Simulation summary

A Cl atom (bonded to Al, and to Ti of the surface; one of 2 alike) of intact adsorbed AlCl3 on bare anatase TiO2(101) (coverage 0.86 per nm²) was studied in r2SCAN on r2SCAN+rVV10 geometries, where its Bader charge of Cl (ground state) equals -0.77 e, its Bader charge of Cl (with the core hole, counting its charge) equals 0.01 e and its adsorbate's gain of Bader electrons with the core hole (which overstates the charge transfer) equals 0.16.
Within r2SCAN on r2SCAN+rVV10 geometries, a Cl atom (bonded to Si; accepting an H bond from O) of intact adsorbed SiCl4 on hydroxylated monoclinic ZrO2(-111), with 4.5 bridging OH per nm² (coverage 0.75 per nm²) (remark: partly dissociated, with a bond stretched by over 18%; a bond of the surface opens) is found to have a Bader charge of Cl (ground state) of -0.74 e, a Bader charge of Cl (with the core hole, counting its charge) of -0.01 e and an adsorbate's gain of Bader electrons with the core hole (which overstates the charge transfer) of 0.18.
A Cl atom (in Cl5W; bonded to W; Cl-W 2.32 Å; one of 2 alike) of reacted WCl6 (split into Cl5W (on Hf and O) and Cl (on Hf)) on hydroxylated monoclinic HfO2(-111), with 2.3 terminal OH and 2.3 bridging OH per nm² (coverage 0.76 per nm²) was studied in r2SCAN on r2SCAN+rVV10 geometries (remark: other products may be lower), where its Bader charge of Cl (ground state) equals -0.49 e and its range of the initial-state Cl 2p3/2 shifts over the like atoms (highest less lowest) equals 0.29 eV.
Within r2SCAN on r2SCAN+rVV10 geometries, a Cl atom (no bond to the surface; accepting 5 H bonds from N) of reacted HCl (split into Cl (with no bond to the surface) and H (on N)) on GaN(10-10) fully covered with Ga-NH<sub>2</sub> and N-H groups (one NH<sub>2</sub> per top Ga, one H per top N) (adsorbate coverage of 1.01 per nm²) (remark: other products may be lower) is found to have a Bader charge of Cl (ground state) of -0.78 e, a Bader charge of Cl (with the core hole, counting its charge) of 0.01 e and an adsorbate's gain of Bader electrons with the core hole (which overstates the charge transfer) of 0.20.
Within r2SCAN on r2SCAN+rVV10 geometries, a Cl atom (bonded to 2 La of the surface; accepting an H bond from O) of reacted HCl (split into Cl (on La) and H (on O)) on unfunctionalized (0001) face of hexagonal La<sub>2</sub>O<sub>3</sub> (adsorbate coverage of 0.83 per nm²) (remark: other products may be lower) is found to have a Bader charge of Cl (ground state) of -0.79 e.
A Cl atom (bonded to 3 Ti of the surface) of the adsorbed product of the step MoCl5 → MoCl4* + Cl* on bare Ti(0001) surface (adsorbate coverage of 0.84 per nm²) was studied in r2SCAN on r2SCAN+rVV10 geometries (remark: the product may have lower forms), where its Bader charge of Cl (ground state) equals -0.76 e, its Bader charge of Cl (with the core hole, counting its charge) equals -0.15 e and its adsorbate's gain of Bader electrons with the core hole (which overstates the charge transfer) equals 0.48.
Within r2SCAN on r2SCAN+rVV10 geometries, a Cl atom (bonded to 3 Mo of the surface; one of 2 alike) of reacted AlMeCl2 (split into CH3Al (on Mo) and 2 × Cl (on Mo)) on bare Mo(110) surface (adsorbate coverage of 0.89 per nm²) (remark: other products may be lower) is found to have a Bader charge of Cl (ground state) of -0.65 e, a Bader charge of Cl (with the core hole, counting its charge) of -0.13 e and an adsorbate's gain of Bader electrons with the core hole (which overstates the charge transfer) of 0.53.